OH-terminated amorphous Al₂O₃ (7.2 OH nm⁻²), surface O atom (bonded to H and 2 Al; donating an H bond to O; 2.5 Å below the adsorbate-free surface's top heavy atom) beside intact adsorbed SiH2, coverage 0.90 per nm² by r2SCAN ΔSCF on r2SCAN+rVV10 geometries (remark: its lab check passed, but had no case like this; one small patch, and a learned potential made the glass; the surface is metastable, as it has a lower form; at best metastable, as a reacted form is lower; a bond of the surface opens) => core-level O 1s binding energy (from the vacuum level of the adsorbate-free surface, calibrated to one measured line) 538.14 eV, core-level O 1s binding-energy shift (relative to the substrate's own line) 2.11 eV, initial-state part of the O 1s shift (relative to the substrate's own line) 1.56 eV, final-state (screening) part of the O 1s shift (relative to the substrate's own line) 0.55 eV
amorphous SiO2 with 4.1 OH per nm², (cyclopentadienyl)tris(dimethylamido)hafnium adsorbed on a full inhibitor layer of butanoic acid (bound by nPrCOOH + OH* → C4H7O2* + H2O; 3.4 per nm²), less one molecule per cell,, 1.45 nm² cell, gas at 10 Pa by transition-state theory on rev-vdW-DF2//r2SCAN+rVV10 (remark: not checked against measurements; one patch of a glass that a learned potential made; the slab has a lower form; with estimated vibrations) => log10 of the equilibrium fractional coverage by the intact molecule, ignoring reactions (250 °C) -5.5
perovskite-phase CaGeO₃, stress-free, space group Pnma, pseudocubic axes a ≤ b ≤ c, single domain at 0 K and fixed strain by LDA (remark: not checked against measurements) => permittivity between fields of ±1 MV/cm (along a) 17.9, polarization induced by 1 MV/cm (along a) 1.49 μC/cm², energy density stored at 1 MV/cm (along a) 0.75 J/cm³
gaseous PCl2(OtBu), name: (tert-butoxy)dichlorophosphine by ωB97M-V//ωB97X-D3(BJ) (remark: not checked against measurements) => vertical ionization energy 9.73 eV, adiabatic ionization energy 8.85 eV, adiabatic electron affinity 0.91 eV, anion vertical detachment energy 3.16 eV
gaseous pentamethylcyclopentadiene (C5Me5H), C atom (bonded to 3 H and C; C-C 1.49 Å; the lower in binding energy of 2 such; one of 2 alike), isolated molecule by r2SCAN on r2SCAN+rVV10 geometries => Bader charge of C (ground state) 0.07 e, Bader charge of C (with the core hole, counting its charge) -1.08 e
O vacancy near the amorphous Al₂O₃/amorphous In₃GaZn₂O₈ interface, 2.1 Å into the amorphous Al2O3 from interface 2, at a site bonded to 2 Al by r2SCAN (remark: one site in one model; not converged with the cell's size; a lower structure may be missing; the same calculation in HSE06 missed its lab check) => effective correlation energy U (charge +1) -1.21 eV
a-InGaZnO₄ (low density, 4.75 g/cc), O atom (bonded to 1 In, 1 Ga and 1 Zn at 1.81 to 2.14 Å), defect-free, quenched sample 8 by LAK on r2SCAN geometries (remark: such values missed their lab check; a learned potential made the glass) => quadrupole coupling C_Q of ¹⁷O 4.78 MHz
otherwise adsorbate-free Si₀.₅Ge₀.₅(001) 2×1 surface, epitaxially strained to Si (−2.0%), reaction BH* → B* + H* (decomposition of an adsorbed fragment; the group's H moves to a surface Ge atom that is bonded to its site) bridging neighbouring atoms of two dimers in one row (Si and Si), 2.36 nm² cell by transition-state theory on RPBE//r2SCAN+rVV10 (remark: r2SCAN+rVV10 missed its lab check on barriers; one random arrangement of the alloy; the reference surface relaxed to a lower form; the surface rearranged as it relaxed) => log10 of the rate constant of crossing the barrier in s⁻¹ (400 °C) -0.6, log10 of the rate constant of crossing the barrier in s⁻¹ (600 °C) 2.7, log10 of the rate constant of crossing the barrier in s⁻¹ (800 °C) 4.7, log10 of the rate constant of crossing the barrier in s⁻¹ (1000 °C) 6.1
silicon-I, C_Si-N_Si pair, in its lowest form at each charge by r2SCAN => transition level above valence band (0/-1) 0.36 eV, pressure coefficient of the transition level's height above the valence band (0/-1) -14 meV/GPa, pressure coefficient of the transition level's depth below the conduction band (0/-1) -4 meV/GPa
bare AlN(10-10), N atom (bonded to 2 C, and to Al of the surface) of intact adsorbed pyridine, coverage 1.08 per nm² by r2SCAN on r2SCAN+rVV10 geometries (remark: less sure, as electrons probably drifted into a level that the hole pulls down) => Bader charge of N (with the core hole, counting its charge) -1.30 e, adsorbate's gain of Bader electrons with the core hole (which overstates the charge transfer) 0.31
amorphous indium zinc oxide with an atomic In:Zn ratio of 5:1, H atom (neighbours In at 1.91 Å (which has 5 O), In at 2.16 Å (4 O); nearest O at 2.82 and 2.97 Å) at an O vacancy holding one H (charge +1; as H on metal; the missing O was bonded to 3 In; nearest metals In at 2.1 Å, In at 2.3 Å, In at 2.5 Å, In at 3.1 Å and In at 3.2 Å) by HSE06 on r2SCAN geometries (remark: such values missed their lab check, which had only other elements; a learned potential made the glass) => quadrupole coupling C_Q of ²H 0.050 MHz, field-gradient asymmetry η 0.14
amorphous HfO2 on amorphous SiO2 (model 2), Hf atom (bonded to 6 O at 1.92 to 2.39 Å; 0.7 Å into the amorphous HfO2 from the interface) in a stack by HSE06 ΔSCF (remark: atoms' shifts narrowly missed their lab check; one small model of the interface; the frozen core made Hf's shifts 21% too large in test molecules) => core-level Hf 4f binding-energy shift (relative to the mean line inside the amorphous HfO2) 0.06 eV
hydroxylated monoclinic ZrO2(-111), with 4.5 bridging OH per nm², reaction O-H* + SiH2(NEt2)2 → O-SiH2(NEt2)* + HNEt2 (first ligand exchange), 1.33 nm² cell by transition-state theory on r2SCAN+rVV10 (remark: this method missed its lab check on barriers; a higher saddle may lie on the way; the products lie above the transition state) => log10 of the rate constant of crossing the barrier in s⁻¹ (from the adsorbed state, 100 °C) 8.8, log10 of the rate constant of crossing the barrier in s⁻¹ (from the adsorbed state, 200 °C) 9.7, log10 of the rate constant of crossing the barrier in s⁻¹ (from the adsorbed state, 300 °C) 10.2, log10 of the rate constant of crossing the barrier in s⁻¹ (from the adsorbed state, 400 °C) 10.6
amorphous TiO2 with 4.1 OH per nm², reaction O-H* + Ru(PhEt)(Et-chd) → O-Ru(PhEt)(Et-chd·H)* (Ru(PhEt)(Et-chd) = (1-ethyl-1,4-cyclohexadiene)(ethylbenzene)ruthenium), 1.46 nm² cell, gas at 10 Pa by transition-state theory on rev-vdW-DF2//r2SCAN+rVV10 (remark: this method missed its lab check on sticking probabilities; a higher saddle may lie on the way; a lower path may exist; crowded by its periodic images; one patch of a glass that a learned potential made; the product can fall back, so it assumes a further step that takes 1 s; the saddle covers only part of the step) => log10 of the net rate per site in s⁻¹, ignoring competing reactions (150 °C) -1.9, log10 of the net rate per site in s⁻¹, ignoring competing reactions (250 °C) -4.6, log10 of the net rate per site in s⁻¹, ignoring competing reactions (350 °C) -6.5, log10 of the net rate per site in s⁻¹, ignoring competing reactions (450 °C) -7.8
gaseous GaH2(AsH3)⁺, singlet, cation of: (arsine)dihydridogallium by ωB97X-D3(BJ) => Hirshfeld charge on the Ga atom 0.59 e, Hirshfeld charge on each lone H on the central Ga -0.05 e, Hirshfeld charge on the arsine ligand 0.52 e
2H-tungsten disulfide, Rh_W by DD-RSH-CAM => emission width at 300 K (electron capture at charge 0) 0.19 eV
amorphous Si3N4 with 4.3 NH2 and 4.3 NH per nm², etch step (*N)SiF3 + HF(g) + HF(g) → *NH + HF(g) + SiF4(g) (HF breaking the last Si-N back bond, with a second HF as the proton's relay; once the site has reacted with 2 HF), at a site where one Si atom starts bonded to F at 1.58, F at 1.58, F at 1.58, N at 1.67 Å, 1.16 nm² cell by r2SCAN+rVV10 (remark: its edge-sharing tetrahedra may be unusually reactive; one patch of a glass that a learned potential made; one site of one small amorphous model; the surface is metastable, as it has a lower form) => length of the new N-H bond in the product 1.01 Å
substitutional F on one Si site 3.0 Å below the Si-terminated NiSi₂(111) surface, F relaxes off the site by rev-vdW-DF2 => height of F above the clean surface's top atoms -2.47 Å, displacement of F from the lattice site 1.22 Å, distance from F to the nearest Si 1.71 Å, distance from F to the nearest Ni 2.02 Å, Bader charge of F -0.88 e, largest displacement of a host atom 0.62 Å
Co atom inserted into amorphous HfSiO₄, Fermi level at mid-gap by r2SCAN+rVV10 on r2SCAN geometries (remark: not checked against measurements; a learned potential made the glass) => most stable charge state 2 e
gaseous Pd(allyl)F, name: (allyl)fluoropalladium by ωB97X-D3(BJ) => zero-point energy 1.994 eV
isolated neutral As–Lu atom pair, lowest electronic state found, relative to the separate atoms by scalar-relativistic PBE0 (remark: not checked against measurements) => interaction energy (0.35 Å apart) 8146.0 eV, interaction energy (0.4 Å apart) 5500.7 eV, interaction energy (0.45 Å apart) 3852.9 eV, interaction energy (0.5 Å apart) 2770.8 eV, interaction energy (0.6 Å apart) 1481.7 eV, interaction energy (0.7 Å apart) 812.8 eV
amorphous In-Ga oxide (In:Ga = 2:1), In atom (bonded to 5 O; to 6 O without the defect; 2.46 Å from the defect) at an O vacancy (charge +2; the missing O was bonded to 2 In and 1 Ga; nearest metals Ga at 1.8 Å, In at 2.5 Å, In at 2.6 Å, In at 2.9 Å and In at 3.4 Å) by r2SCAN (remark: such values missed their lab check, which had only other elements; a learned potential made the glass; includes a lasting rearrangement of the glass; the sign means little, as η is near 1) => quadrupole coupling C_Q of ¹¹⁵In -259 MHz, field-gradient asymmetry η 0.97
an adlayer of NH on Al-terminated RuAl(100), 1.07 nm² cell by r2SCAN+rVV10//rev-vdW-DF2 (remark: not checked against measurements) => mean formation energy per adsorbate (0.9 per nm², against NH3(g) and H2(g)) -0.13 eV, mean formation energy per adsorbate (3.7 per nm², against NH3(g) and H2(g)) -0.40 eV, mean formation energy per adsorbate (5.6 per nm², against NH3(g) and H2(g)) -0.41 eV, mean formation energy per adsorbate (7.4 per nm², against NH3(g) and H2(g)) -0.38 eV, mean formation energy per adsorbate (9.3 per nm², against NH3(g) and H2(g)) -0.37 eV, mean formation energy per adsorbate (11.2 per nm², against NH3(g) and H2(g)) -0.39 eV
MoHOF₃* + H* → MoOF₃* + H₂* step on the (110) surface of Mo by RPBE//rev-vdW-DF2 (remark: this method puts whole depositions too far uphill) => reaction energy (each species adsorbed separately) 0.07 eV
In-Ga-Zn oxide (amorphous, 4:1:1 metal atomic ratio), In atom (bonded to 4 O; 3.28 Å from the defect) at an O vacancy holding one H (charge -1; as H on metal; the missing O was bonded to 2 In, 1 Ga and 1 Zn; nearest metals Zn at 1.8 Å, In at 1.8 Å, Zn at 2.5 Å, In at 2.7 Å and In at 3.5 Å) by r2SCAN (remark: such values missed their lab check, which had only other elements; a learned potential made the glass; it may ionize in a larger cell; metals trap two of the electrons, and in HSE06 such forms are almost never as stable as charge +1) => quadrupole coupling C_Q of ¹¹⁵In -160 MHz, field-gradient asymmetry η 0.38
Hf_Ta in Al₃Ta(110) (Al-terminated, site depth 4.0 Å) by rev-vdW-DF2 (remark: this method missed its lab check on pure metals) => substitution energy (Hf taken from solid Hf, Ta returned to solid Ta) -0.19 eV
electron-impact cracking of GeF₂(OH)₂ gas to GeF₂(OH)⁺ + OH + 2e⁻ by CCSD(T)//ωB97X-D3(BJ) (remark: not checked against measurements) => thermochemical threshold energy at 0 K 13.73 eV
clean (111) surface of rhodium, S atom (bonded to O and 2 Cl, and to Rh of the surface) of intact adsorbed SOCl2, coverage 1.01 per nm² by r2SCAN on r2SCAN+rVV10 geometries (remark: at best metastable, as a reacted form is lower) => Bader charge of S (ground state) 1.38 e, Bader charge of S (with the core hole, counting its charge) 0.91 e, adsorbate's gain of Bader electrons with the core hole (which overstates the charge transfer) 1.13
gaseous FeS⁻, sextet, anion of: iron monosulfide by r2SCAN-D4//ωB97X-D3(BJ) (remark: the quartet is spin-contaminated, so the true gap may differ much; a ground state's spin is unsure) => electronic energy of the quartet relative to the sextet 0.12 eV
hexagonal Mo₅Ge₃C [P6₃/mcm], r2SCAN structure by HSE06 => product ρλ of resistivity and mean free path (constant mean free path, along a) 31.2 ×10⁻¹⁶ Ω m², product ρλ of resistivity and mean free path (constant mean free path, along c) 8.47 ×10⁻¹⁶ Ω m², product ρλ of resistivity and mean free path (constant mean free path, from the conductivity's mean over directions) 16.5 ×10⁻¹⁶ Ω m²
gas-phase reaction NH2Cl → NH2 + Cl by r2SCAN-D4//PBE0-D3(BJ) (remark: not checked against measurements) => bond dissociation enthalpy at 298 K 243.4 kJ/mol
gas-phase dissociative electron attachment e⁻ + ZnEt(SiMe3) → ZnEt⁻ + SiMe3 by PBE0-D3(BJ)//ωB97X-D3(BJ) (remark: not checked against measurements) => thermochemical threshold energy at 0 K 2.01 eV